DFT results

## La$_3$U$_2$O$_{10}$ [C2/m], (010)-oriented surface, on: cation
r2SCAN results
ΔE$_{ads}$(OH) at a metal/metalloid cation site: -1.41 eV